Crystal  Space group  System  Functional  Remark  Result
orthorhombic SiTe  Cmc2₁  calculated at 300 K  r2SCAN+rVV10  -  median heat-carrier speed in the least thermally conductive direction 1.2 km/s; median lifetime of phonons carrying heat along the worst-conducting direction 44 ps
trigonal AgInP₂Se₆  P-31c  -  r2SCAN+rVV10 and r2SCAN  -  position of the strongest infrared absorption band 427 cm⁻¹; intensity of the strongest IR band 1156 km/mol; total integrated IR intensity 1970 km/mol; ω_LO,max 446 cm⁻¹
triclinic ZnAuF₅  P-1  hole carriers  r2SCAN+SOC  -  thermopower at 300 K for a doping level of 1e+18 cm⁻³ 670 μV/K; thermopower at 300 K for a doping level of 1e+19 cm⁻³ 473 μV/K; thermopower at 300 K for a doping level of 1e+20 cm⁻³ 283 μV/K; thermopower at 300 K for a doping level of 1e+21 cm⁻³ 124 μV/K
BaLaAuTe2Se  Cmcm  -  r2SCAN+SOC  The undoped crystal's own electrons and holes change the coefficient by 10 μV/K or more up to 10¹⁸ per cm³ at 900 K, and the second set's often at heavier doping and lower temperature too. Those values hang on the gap, and on giving electrons and holes the same relaxation time. r2SCAN usually makes a gap too narrow. HSE06 gives these bands a gap of 1.31 eV  undoped conductivity σ divided by scattering time τ at 600 K 9.7e-05 ×10¹⁸ per Ω m s; undoped conductivity σ divided by scattering time τ at 900 K 0.0064 ×10¹⁸ per Ω m s
Lu2SiO5  P21/c  holes  r2SCAN+SOC  The holes are so heavy that they may hop rather than move in bands, which the calculation assumes  (S²σ/τ)_max at T = 300 K 9.1 ×10¹⁰ W/(m K² s); (S²σ/τ)_max at T = 600 K 9.1 ×10¹⁰ W/(m K² s); (S²σ/τ)_max at T = 900 K 8.2 ×10¹⁰ W/(m K² s)
tetragonal Nd₂BiN  P4/nmm  -  r2SCAN+SOC  The undoped crystal's own electrons and holes change the coefficient by 10 μV/K or more up to 10²⁰ per cm³ at 300 K, up to 10²¹ at 600 K and up to 10²¹ at 900 K, and the second set's often at heavier doping and lower temperature too. Those values, of which some even have their sign reversed, hang on the overlap, and on giving electrons and holes the same relaxation time. r2SCAN can close a real gap. In the DFT code and without spin-orbit coupling, HSE06 gives these bands no gap  intrinsic S at 300 K 10 μV/K; intrinsic S at 600 K 3 μV/K; intrinsic S at 900 K -5 μV/K
CsTbS2  R-3m  electrons  r2SCAN+SOC  -  thermopower at 900 K for a doping level of 1e+18 cm⁻³ -658 μV/K; thermopower at 900 K for a doping level of 1e+19 cm⁻³ -460 μV/K; thermopower at 900 K for a doping level of 1e+20 cm⁻³ -266 μV/K; thermopower at 900 K for a doping level of 1e+21 cm⁻³ -102 μV/K
rhombohedral CsIO₃  R3m  -  r²SCAN  -  r.m.s. amplitude of thermal vibration of Cs along the c-axis at T = 298 K 0.138 angstrom; root-mean-square displacement of cesium perpendicular to the c axis at 298 K 0.138 angstrom; r.m.s. amplitude of thermal vibration of I along the c-axis at T = 298 K 0.104 angstrom; root-mean-square displacement of iodine perpendicular to the c axis at 298 K 0.112 angstrom; r.m.s. amplitude of thermal vibration of O along the c-axis at T = 298 K 0.154 angstrom; root-mean-square displacement of oxygen perpendicular to the c axis at 298 K 0.155 angstrom
rhombohedral Ag₃BO₃  R-3c  hole carriers  HSE06+SOC  -  thermopower at 900 K for a doping level of 1e+18 cm⁻³ 809 μV/K; thermopower at 900 K for a doping level of 1e+19 cm⁻³ 610 μV/K; thermopower at 900 K for a doping level of 1e+20 cm⁻³ 412 μV/K; thermopower at 900 K for a doping level of 1e+21 cm⁻³ 215 μV/K
Pr₂Zr₂O₇ pyrochlore  -  -  r²SCAN  -  α_e 2.52; e⁻ polaron binding energy 182 meV; electron polaron mass 1.4 m_e; average LO phonon energy 70 meV
cubic Sm₃Sb₅O₁₂  I-43m  -  HSE06  -  high-frequency dielectric constant 4.38; optical index n 2.09; linear birefringence 0.000; below-gap reflectance 0.125; optical polarizability 41.4 Å³ per formula unit
orthorhombic RbClO₄  Pnma  -  r²SCAN  -  RMS atomic displacement (O, a axis, 298 K) 0.214 angstrom; b-axis RMS displacement of O at 298 K 0.220 angstrom; r.m.s. amplitude of thermal vibration of O along the c-axis at T = 298 K 0.206 angstrom
monoclinic Co(IO₃)₂  P2₁  -  r2SCAN and HSE06  -  elastic stiffness C46 0.2 GPa
tetragonal Sr₃Cr₂O₆  I4/mmm  -  r2SCAN+U  -  r.m.s. amplitude of thermal vibration of Sr along the c-axis at T = 298 K 0.072 angstrom; root-mean-square displacement of strontium perpendicular to the c axis at 298 K 0.077 angstrom; r.m.s. amplitude of thermal vibration of Cr along the c-axis at T = 298 K 0.064 angstrom; root-mean-square displacement of chromium perpendicular to the c axis at 298 K 0.057 angstrom; r.m.s. amplitude of thermal vibration of O along the c-axis at T = 298 K 0.087 angstrom; root-mean-square displacement of oxygen perpendicular to the c axis at 298 K 0.088 angstrom
monoclinic Ca₅SnTe₆  C2/m  conduction-band electrons  HSE06+SOC  -  thermopower at 600 K for a doping level of 1e+18 cm⁻³ -573 μV/K; thermopower at 600 K for a doping level of 1e+19 cm⁻³ -376 μV/K; thermopower at 600 K for a doping level of 1e+20 cm⁻³ -188 μV/K; thermopower at 600 K for a doping level of 1e+21 cm⁻³ -49 μV/K
hexagonal W₂N  P6₃/mmc  -  r²SCAN  -  averaged W self-IFC 321 N/m; averaged N self-IFC 232 N/m